LaYSb₂Te₂ (P4mm, tetragonal)
functional: r²SCAN
remark: doubtful: it includes the strain energy of another functional's geometry
enthalpy of formation: -1.37 eV/atom